Simulation summary

[r2SCAN ΔSCF] zincblende gallium monophosphide, pair made of Zn replacing Ga and Si replacing Ga, charge 0, atom: Si with 4 P at 2.26 to 2.29 Å, part of the defect (remark: such values missed their lab check; one k-point can split like atoms by about 0.3 eV; the frozen core may make Si's shifts 10 to 20% too large): Si 2p core-level binding energy shift relative to substitutional Si on the Ga site in charge state +1 = -0.35 eV, initial-state component of the Si 2p XPS chemical shift, referenced to silicon substituting for gallium in the +1 charge state = -0.35 eV, final-state screening term in ΔE_B(Si 2p) relative to Si_Ga(q = +1) = 0.00 eV
[HSE06 ΔSCF] HfO2/SiO2/Si0.75Ge0.25(001) (channel strained to Si), Si atom (bonded to 3 Si at 2.30 to 2.34 Å and 1 Ge at 2.37 Å; 4.1 Å from the defect's centre; 6.0 Å into the Si0.75Ge0.25 from the Si0.75Ge0.25/SiO2 interface at the channel's upper face) at C on Si's site with added H (charge -1; 3.0 Å into the Si0.75Ge0.25 from the Si0.75Ge0.25/SiO2 interface at the channel's upper face) in a stack (remark: atoms' shifts narrowly missed their lab check; one small model of the interface; the alloy is an ordered stand-in; the frozen core made Si's shifts 12% too large in test molecules): defect-induced shift in the Si 2p binding energy of the same atom = -0.58 eV
[r2SCAN ΔSCF on HSE06 geometries] Al2O3/SiO2 bilayer on (001) silicon, Si atom (bonded to 3 Si at 2.40 to 2.46 Å; 0.0 Å from the defect's centre; 0.2 Å into the Si from the Si/SiO2 interface at the channel's upper face) at a Si dangling bond (backed by three Si) (charge -1; 0.2 Å into the Si from the Si/SiO2 interface at the channel's upper face) in a stack (remark: atoms' shifts narrowly missed their lab check; one small model of the interface; the frozen core made Si's shifts 12% too large in test molecules): ΔBE(Si 2p) vs. the interior mean of defect-free Si = -1.22 eV
[PBEsol ΔSCF on HSE06 geometries] Si3N4-covered Si(001), Si atom (bonded to 1 H at 1.48 Å, 2 N at 1.73 to 1.75 Å and 1 Si at 2.41 Å; bonded to the added H; 0.2 Å into the amorphous Si3N4 from the interface) at interstitial H (charge -1; 0.8 Å into the Si from the interface) in a stack (remark: atoms' shifts narrowly missed their lab check; one small model of the interface; the frozen core made Si's shifts 12% too large in test molecules): defect-induced shift in the Si 2p binding energy of the same atom = -1.15 eV, Si 2p binding-energy shift excluding final-state screening, vs. the same atom with no defect = -1.16 eV, final-state term of ΔE_B(Si 2p) relative to the same atom in the defect-free model = 0.01 eV
[HSE06 ΔSCF] Si4O5N2 on Si(001), Si atom (bonded to 2 O at 1.64 to 1.67 Å, 1 N at 1.73 Å and 1 Si at 2.42 Å; 1.5 Å from the defect's centre; 1.5 Å into the amorphous Si4O5N2 from the interface) at an N vacancy (charge 0; spin moment 1 μB; 0.4 Å into the amorphous Si4O5N2 from the interface) in a stack (remark: atoms' shifts narrowly missed their lab check; one small model of the interface; the mean of any spin-split line; the frozen core made Si's shifts 12% too large in test molecules): defect-induced shift in the Si 2p binding energy of the same atom = -0.48 eV
[PBEsol ΔSCF on HSE06 geometries] SiO2 on Si0.5Ge0.5(001) strained to Si, Si atom (bonded to 3 O at 1.62 to 1.65 Å and 1 Si at 2.56 Å; 1.3 Å from the defect's centre; 1.7 Å into the amorphous SiO2 from the interface) at an O vacancy (charge 0; 2.2 Å into the amorphous SiO2 from the interface) in a stack (remark: atoms' shifts narrowly missed their lab check; one small model of the interface; the alloy is an ordered stand-in; the frozen core made Si's shifts 12% too large in test molecules; includes this model's interface dipole): ΔE_B(Si 2p) with respect to the mean E_B inside the Si0.5Ge0.5 without the defect = 2.92 eV, initial-state Si 2p CLS vs. the mean line of the defect-free Si0.5Ge0.5 interior = 1.49 eV, contribution of final-state effects to the silicon 2p XPS peak shift from the mean position inside the Si0.5Ge0.5 without the defect = 1.43 eV
[r2SCAN ΔSCF on HSE06 geometries] SiO2-capped Si0.75Ge0.25(001) pseudomorphically strained to silicon, Si atom (bonded to 4 Si at 2.37 to 2.61 Å; 2.1 Å from the defect's centre; 6.6 Å into the Si0.75Ge0.25 from the interface) at a Ge vacancy (charge -2; 7.7 Å into the Si0.75Ge0.25 from the interface) in a stack (remark: atoms' shifts narrowly missed their lab check; one small model of the interface; the alloy is an ordered stand-in; the frozen core made Si's shifts 12% too large in test molecules): ΔE_B(Si 2p) with respect to the mean E_B inside the Si0.75Ge0.25 without the defect = -0.94 eV
[PBEsol ΔSCF on r2SCAN geometries] diamond cubic elemental silicon (space group No. 227), pair made of substitutional Ga and substitutional Au, charge -2, atom: Si with 3 Si at 2.32 to 2.36 Å and 1 Au at 2.36 Å, 2.4 Å from the defect (remark: such values missed their lab check; one k-point can split like atoms by about 0.3 eV; the frozen core may make Si's shifts 10 to 20% too large): Si 2p core-level binding energy shift from the defect-free crystal = -1.08 eV
[r2SCAN ΔSCF on HSE06 geometries] SiO2 film on the Si(111) substrate in model 2, Si atom (bonded to 1 O at 1.55 Å and 3 Si at 2.36 to 2.41 Å; 1.5 Å from the defect's centre; 0.7 Å into the Si from the interface) at an O dangling bond (backed by one Si) (charge -1; 0.8 Å into the amorphous SiO2 from the interface) in a stack (remark: atoms' shifts narrowly missed their lab check; one small model of the interface; the frozen core made Si's shifts 12% too large in test molecules): ΔBE(Si 2p) vs. the interior mean of defect-free Si = -0.77 eV
[r2SCAN ΔSCF on HSE06 geometries] La-doped HfO2/SiO2 on Si(001), Si atom (bonded to 1 F at 1.60 Å, 1 O at 1.64 Å and 2 Si at 2.33 Å; bonded to the added F; 0.6 Å into the Si from the Si/SiO2 interface at the channel's upper face) at a Si dangling bond (backed by two Si and one O) with added F (charge 0; 0.1 Å into the amorphous SiO2 from the Si/SiO2 interface at the channel's upper face) in a stack (remark: atoms' shifts narrowly missed their lab check; one small model of the interface; the frozen core made Si's shifts 12% too large in test molecules): ΔBE(Si 2p) vs. the interior mean of defect-free Si = 2.01 eV
[r2SCAN ΔSCF on HSE06 geometries] Al2O3 layer on the 4H-SiC(0001) surface, Si atom (bonded to 1 H at 1.79 Å and 4 C at 1.90 to 1.95 Å; bonded to the added H; 5.8 Å into the 4H-SiC from the interface at the Si face (0001) of 4H-SiC) at interstitial H (charge -1; 5.2 Å into the 4H-SiC from the interface at the Si face (0001) of 4H-SiC) in a stack (remark: atoms' shifts narrowly missed their lab check; one small model of the interface; the frozen core made Si's shifts 12% too large in test molecules): defect-induced shift in the Si 2p binding energy of the same atom = -0.52 eV
[r2SCAN ΔSCF on HSE06 geometries] SiO2 on InGaZnO4 (both amorphous, model 2), Si atom (bonded to 4 O at 1.60 to 1.64 Å; 2.8 Å from the defect's centre; 3.6 Å into the amorphous SiO2 from the interface) at an O vacancy (charge 0; 2.9 Å into the amorphous SiO2 from the interface) in a stack (remark: atoms' shifts narrowly missed their lab check; one small model of the interface; includes a wider rearrangement of the stack; atoms move off their sites; the carrier is trapped on other atoms nearby; the frozen core made Si's shifts 12% too large in test molecules): defect-induced shift in the Si 2p binding energy of the same atom = -0.12 eV
[PBEsol ΔSCF on HSE06 geometries] polar-oriented GaN with SiO2 overlayers, added Si atom (bonded to 3 N at 1.69 to 1.72 Å; 1.3 Å into the GaN from the interface at the Ga face (0001) of GaN) at a Ga dangling bond (backed by three N) with Si in place of the Ga (charge +2; 1.3 Å into the GaN from the interface at the Ga face (0001) of GaN) in a stack (remark: atoms' shifts narrowly missed their lab check; one small model of the interface; the frozen core made Si's shifts 12% too large in test molecules; includes this model's interface dipole): Si 2p core-electron binding energy shift (ΔCEBE), zeroed at the interior average of the amorphous SiO2 film without the defect = 0.66 eV, Si 2p ΔBE (initial-state part, ref. mean BE inside a-SiO2 without the defect) = 2.07 eV, total minus initial-state Si 2p BE shift, both measured from the mean line inside the amorphous SiO2 with the defect absent = -1.41 eV
[r2SCAN ΔSCF on HSE06 geometries] monoclinic HfO2(001) on amorphous SiO2, Si atom (bonded to 3 O at 1.67 to 1.74 Å and 1 Hf at 2.82 Å; 1.3 Å from the defect's centre; 0.7 Å into the amorphous SiO2 from the interface) at an O vacancy (charge 0; 0.6 Å into the amorphous SiO2 from the interface) in a stack (remark: atoms' shifts narrowly missed their lab check; one small model of the interface; the frozen core made Si's shifts 12% too large in test molecules): defect-induced shift in the Si 2p binding energy of the same atom = -1.21 eV
[r2SCAN ΔSCF on HSE06 geometries] coherently strained Si0.75Ge0.25 on (001) silicon, Si atom (bonded to 3 Si at 2.35 to 2.49 Å; 2.1 Å from the defect's centre; 7.5 Å into the Si0.75Ge0.25 from the other interface) at a Si vacancy (charge 0; 7.6 Å into the Si0.75Ge0.25 from the interface) in a stack (remark: atoms' shifts narrowly missed their lab check; one small model of the interface; the frozen core made Si's shifts 12% too large in test molecules): defect-induced shift in the Si 2p binding energy of the same atom = -0.12 eV
[HSE06 ΔSCF] nitrided SiO2 film on the polar 4H-SiC surfaces, Si atom (bonded to 1 H at 1.46 Å, 2 O at 1.62 to 1.65 Å and 1 N at 1.72 Å; bonded to the added H; 1.8 Å into the amorphous SiO2 from the interface at the Si face (0001) of 4H-SiC) at an O vacancy with added H (charge 0; spin moment 1 μB; 1.6 Å into the amorphous SiO2 from the interface at the Si face (0001) of 4H-SiC) in a stack (remark: atoms' shifts narrowly missed their lab check; one small model of the interface; the mean of any spin-split line; a lower structure may be missing; the frozen core made Si's shifts 12% too large in test molecules; includes this model's interface dipole): Si 2p XPS peak shift toward higher binding energy relative to the mean line inside defect-free 4H-SiC = 1.25 eV
[HSE06 ΔSCF on r2SCAN geometries] c-boron nitride, pair made of Si replacing B and S replacing N, charge 0, atom: Si with 3 N at 1.64 to 1.74 Å, 1 B at 1.92 Å and 1 S at 2.12 Å, part of the defect (remark: such values missed their lab check; the frozen core may make Si's shifts 10 to 20% too large): Si 2p core-level binding energy shift relative to substitutional Si on the B site in charge state +1 = -2.89 eV
[HSE06 ΔSCF on r2SCAN geometries] 4H-carborundum, interstitial Pt atom, 4H polytype, charge -2, atom: Si with 2 C at 1.83 to 1.87 Å, 1 Pt at 2.15 Å and 3 Si at 2.42 to 2.59 Å, 2.1 Å from the defect (remark: such values missed their lab check; the frozen core may make Si's shifts 10 to 20% too large): Si 2p BE shift referenced to the same crystallographic site in the pristine host = -2.38 eV, Si 2p core-level shift with respect to the site-averaged pristine bulk value = -2.40 eV
[PBEsol ΔSCF on HSE06 geometries] ZrO2/SiO2 bilayer on (001) silicon, Si atom (bonded to 3 Si at 2.39 to 2.44 Å; 0.0 Å from the defect's centre; 0.2 Å into the Si from the Si/SiO2 interface at the channel's upper face) at a Si dangling bond (backed by three Si) (charge -1; 0.2 Å into the Si from the Si/SiO2 interface at the channel's upper face) in a stack (remark: atoms' shifts narrowly missed their lab check; one small model of the interface; the frozen core made Si's shifts 12% too large in test molecules): ΔBE(Si 2p) vs. the interior mean of defect-free Si = -1.04 eV, Si 2p initial-state shift with respect to the average binding energy in the interior of the silicon without the defect = -1.00 eV, contribution of final-state effects to ΔE_B(Si 2p), measured from the mean E_B inside the Si without the defect = -0.04 eV